Computed values

Q: What does DD-RSH-CAM give for interstitial carbon (C_i) in Zn4SeS3 (P-43m) (ordered alloy)?
A: The distance from the C atom to its nearest neighbour, S (charge -2) is 1.77 Å.